Calculated properties

We ran r²SCAN with semicore states on an O atom (bonded to 4 In at 2.18 to 2.31 Å) (the lower in coupling of 2 such) in amorphous In2O3 (defect-free, quenched sample 4) (remark: such values missed their lab check; a learned potential made the glass) and found that its electric quadrupole coupling constant C_Q of the O-17 nucleus is -1.69 MHz.